Computed values

clean Si0.25Ge0.75(001)-2×1, reaction SiH3CH3(g) → SiH2CH3* + H* (dissociative adsorption) at the two atoms of one dimer (bare Si and bare Si), 2.51 nm² cell by transition-state theory on RPBE//r2SCAN+rVV10 (remark: r2SCAN+rVV10 missed its lab check on barriers; one random arrangement of the alloy) -> log10 of the rate of crossing the barrier in s⁻¹ (from the gas at 1 Torr, per free site, 300 °C) -1.8, log10 of the rate of crossing the barrier in s⁻¹ (from the gas at 1 Torr, per free site, 400 °C) -1.2, log10 of the rate of crossing the barrier in s⁻¹ (from the gas at 1 Torr, per free site, 500 °C) -0.8
β-Si3N4(0001) with mixed NH2 (6.0 per nm²) and NH (6.0 per nm²) termination, reaction N-H* + SiH3(NSi2H6) → N-SiH2(NSi2H6)* + H2 (first ligand exchange), 1.50 nm² simulation cell by transition-state theory on rev-vdW-DF2//r2SCAN+rVV10 (remark: r2SCAN+rVV10 missed its lab check on barriers) -> log10 of the rate of crossing the barrier in s⁻¹ (from the gas at 1 Torr, per free site, 100 °C) -10.9, log10 of the rate of crossing the barrier in s⁻¹ (from the gas at 1 Torr, per free site, 200 °C) -8.9, log10 of the rate of crossing the barrier in s⁻¹ (from the gas at 1 Torr, per free site, 300 °C) -7.5, log10 of the rate of crossing the barrier in s⁻¹ (from the gas at 1 Torr, per free site, 400 °C) -6.6, log10 of the rate constant of crossing the barrier in s⁻¹ (from the adsorbed state, 100 °C) -3.4, log10 of the rate constant of crossing the barrier in s⁻¹ (from the adsorbed state, 200 °C) -0.4
dimerized Si(100)-(2×1) with one terminal Si-F bond per dimer atom, etch step (*Si)2SiF2 + H2O(g) → (*Si)SiF2(OH) + *SiH (H2O breaking the Si-Si back bond; once the site has reacted with 1 F2), lateral cell size: 1.18 nm² by transition-state theory on RPBE//r2SCAN+rVV10 (remark: r2SCAN+rVV10 missed its lab check on barriers) -> log10 of the rate of crossing the barrier in s⁻¹ (from the gas at 1 Torr, per free site, 25 °C) -16.3, log10 of the rate of crossing the barrier in s⁻¹ (from the gas at 1 Torr, per free site, 250 °C) -8.6, log10 of the rate of crossing the barrier in s⁻¹ (from the gas at 1 Torr, per free site, 600 °C) -4.4
Ge(110), with one H on each top Ge atom, etch step (*Ge)(*GeH)2GeH + HBr(g) → (*Ge)(*GeH)GeHBr + *GeH2 (HBr breaking the Ge-Ge chain bond), 1.36 nm² cell by transition-state theory on RPBE//r2SCAN+rVV10 (remark: r2SCAN+rVV10 missed its lab check on barriers) -> log10 of the rate of crossing the barrier in s⁻¹ (from the gas at 1 Torr, per free site, 25 °C) -26.5, log10 of the rate of crossing the barrier in s⁻¹ (from the gas at 1 Torr, per free site, 250 °C) -13.7, log10 of the rate of crossing the barrier in s⁻¹ (from the gas at 1 Torr, per free site, 600 °C) -6.8
fluorinated monoclinic HfO2(-111), with 18.3 F per nm², ligand transfer F* + SiCl2(CH3)2 → Cl* + SiFCl(CH3)2, which hands Cl to a top Hf atom (originally bonded to 5 F and 3 O), 1.31 nm² cell by transition-state theory on rev-vdW-DF2//r2SCAN+rVV10 (remark: r2SCAN+rVV10 missed its lab check on barriers; a lower path may exist; the starting site has a lower form; the surface is metastable, as it has a lower form) -> log10 of the rate of crossing the barrier in s⁻¹ (from the gas at 1 Torr, per free site, 150 °C) -11.9, log10 of the rate of crossing the barrier in s⁻¹ (from the gas at 1 Torr, per free site, 250 °C) -9.6, log10 of the rate of crossing the barrier in s⁻¹ (from the gas at 1 Torr, per free site, 350 °C) -8.0, log10 of the rate constant of crossing the barrier in s⁻¹ (from the adsorbed state, 150 °C) -4.7, log10 of the rate constant of crossing the barrier in s⁻¹ (from the adsorbed state, 250 °C) -1.6, log10 of the rate constant of crossing the barrier in s⁻¹ (from the adsorbed state, 350 °C) 0.6
bare monoclinic WO3(001), ligand transfer O* + SF4 → O-SF3* + F*, which hands F to a top W atom (originally bonded to 5 O), 1.08 nm² cell by transition-state theory on r2SCAN+rVV10 (remark: not checked against measurements; a higher saddle may lie on the way; a lower path may exist) -> log10 of the rate of crossing the barrier in s⁻¹ (from the gas at 1 Torr, per free site, 150 °C) -3.9, log10 of the rate of crossing the barrier in s⁻¹ (from the gas at 1 Torr, per free site, 250 °C) -3.1, log10 of the rate of crossing the barrier in s⁻¹ (from the gas at 1 Torr, per free site, 350 °C) -2.5, log10 of the rate constant of crossing the barrier in s⁻¹ (from the adsorbed state, 150 °C) -3.2, log10 of the rate constant of crossing the barrier in s⁻¹ (from the adsorbed state, 250 °C) -0.3, log10 of the rate constant of crossing the barrier in s⁻¹ (from the adsorbed state, 350 °C) 1.7
hydroxylated (101) surface of α-cristobalite SiO2, 4.9 OH nm⁻², all single silanols, reaction O-HfI3* + H2S → O-HfI2(SH)* + HI (co-reactant's ligand exchange; following O-H* + HfI4 → O-HfI3* + HI; the grafted Hf is bonded to one O and one OH of the surface), 1.63 nm² simulation cell by transition-state theory on rev-vdW-DF2//r2SCAN+rVV10 (remark: r2SCAN+rVV10 missed its lab check on barriers; the products lie above the transition state) -> log10 of the rate of crossing the barrier in s⁻¹ (from the gas at 1 Torr, per free site, 100 °C) -3.7, log10 of the rate of crossing the barrier in s⁻¹ (from the gas at 1 Torr, per free site, 200 °C) -2.7, log10 of the rate of crossing the barrier in s⁻¹ (from the gas at 1 Torr, per free site, 300 °C) -2.0, log10 of the rate of crossing the barrier in s⁻¹ (from the gas at 1 Torr, per free site, 400 °C) -1.5, log10 of the rate constant of crossing the barrier in s⁻¹ (from the adsorbed state, 100 °C) 0.1, log10 of the rate constant of crossing the barrier in s⁻¹ (from the adsorbed state, 200 °C) 2.5
AlN(10-10) with adsorbed NH2 (one per top Al) and H (one per top N), reaction N-AlEt2* + NH3 → N-AlEt(NH2)* + C2H6 (co-reactant's ligand exchange; following N-H* + AlEt3 → N-AlEt2* + C2H6; the grafted Al is bonded to one N and one NH2 of the surface), 0.93 nm² simulation cell by transition-state theory on HSE06-D3(BJ)//r2SCAN+rVV10 (remark: r2SCAN+rVV10 missed its lab check on barriers; a higher saddle may lie on the way) -> log10 of the rate of crossing the barrier in s⁻¹ (from the gas at 1 Torr, per free site, 100 °C) -11.9, log10 of the rate of crossing the barrier in s⁻¹ (from the gas at 1 Torr, per free site, 200 °C) -8.9, log10 of the rate of crossing the barrier in s⁻¹ (from the gas at 1 Torr, per free site, 300 °C) -7.0, log10 of the rate of crossing the barrier in s⁻¹ (from the gas at 1 Torr, per free site, 400 °C) -5.6, log10 of the rate constant of crossing the barrier in s⁻¹ (from the adsorbed state, 100 °C) -6.8, log10 of the rate constant of crossing the barrier in s⁻¹ (from the adsorbed state, 200 °C) -2.8
Si(001)-2x1:H, reaction Si2H6(g) + H* → Si2H5* + H2(g) (exchange with a surface group; the molecule's Si atom gives one of its own H atoms to the leaving group, and takes the surface's) at a surface Ge atom next to Si, 2.36 nm² simulation cell by transition-state theory on HSE06-D3(BJ)//r2SCAN+rVV10 (remark: not checked against measurements) -> log10 of the rate of crossing the barrier in s⁻¹ (from the gas at 1 Torr, per free site, 400 °C) -9.4, log10 of the rate of crossing the barrier in s⁻¹ (from the gas at 1 Torr, per free site, 600 °C) -6.4, log10 of the rate of crossing the barrier in s⁻¹ (from the gas at 1 Torr, per free site, 800 °C) -4.4, log10 of the rate of crossing the barrier in s⁻¹ (from the gas at 1 Torr, per free site, 1000 °C) -3.0, log10 of the rate constant of crossing the barrier in s⁻¹ (from the adsorbed state, 400 °C) -2.4, log10 of the rate constant of crossing the barrier in s⁻¹ (from the adsorbed state, 600 °C) 1.4
clean GaAs(001)-β2(2×4), reaction Al(CH3)3(g) → Al(CH3)2* + CH3* (dissociative adsorption) at the two atoms of one dimer (bare As and bare As), the dimer is a top one, 2.55 nm² cell by transition-state theory on r2SCAN+rVV10 (remark: this method missed its lab check on barriers; a higher saddle may lie on the way) -> log10 of the rate of crossing the barrier in s⁻¹ (from the gas at 1 Torr, per free site, 400 °C) -5.0, log10 of the rate of crossing the barrier in s⁻¹ (from the gas at 1 Torr, per free site, 550 °C) -4.0, log10 of the rate of crossing the barrier in s⁻¹ (from the gas at 1 Torr, per free site, 700 °C) -3.2, log10 of the rate constant of crossing the barrier in s⁻¹ (from the adsorbed state, 400 °C) -0.3, log10 of the rate constant of crossing the barrier in s⁻¹ (from the adsorbed state, 550 °C) 2.2, log10 of the rate constant of crossing the barrier in s⁻¹ (from the adsorbed state, 700 °C) 3.9
clean (111) surface of copper, etch step CH3F(g) → CH3 (on 3 Cu) + F (on 3 Cu) (CH3F breaking its C-F bond), in-plane supercell area: 0.88 nm2 by transition-state theory on rev-vdW-DF2//r2SCAN+rVV10 (remark: not checked against measurements) -> log10 of the rate of crossing the barrier in s⁻¹ (from the gas at 1 Torr, per free site, 25 °C) -15.3, log10 of the rate of crossing the barrier in s⁻¹ (from the gas at 1 Torr, per free site, 250 °C) -7.0, log10 of the rate of crossing the barrier in s⁻¹ (from the gas at 1 Torr, per free site, 600 °C) -2.2, log10 of the rate constant of crossing the barrier in s⁻¹ (from the adsorbed state, 25 °C) -7.5
(001) SnF4 surface, ligand transfer F* + SiHCl(CH3)2 → Cl* + SiHF(CH3)2, which hands Cl to a top Sn atom (originally bonded to 6 F), in-plane supercell area: 1.65 nm2 by transition-state theory on rev-vdW-DF2//r2SCAN+rVV10 (remark: r2SCAN+rVV10 missed its lab check on barriers; a higher saddle may lie on the way) -> log10 of the rate of crossing the barrier in s⁻¹ (from the gas at 1 Torr, per free site, 150 °C) -2.9, log10 of the rate of crossing the barrier in s⁻¹ (from the gas at 1 Torr, per free site, 250 °C) -2.4, log10 of the rate of crossing the barrier in s⁻¹ (from the gas at 1 Torr, per free site, 350 °C) -2.0, log10 of the rate constant of crossing the barrier in s⁻¹ (from the adsorbed state, 150 °C) 3.6, log10 of the rate constant of crossing the barrier in s⁻¹ (from the adsorbed state, 250 °C) 5.3, log10 of the rate constant of crossing the barrier in s⁻¹ (from the adsorbed state, 350 °C) 6.5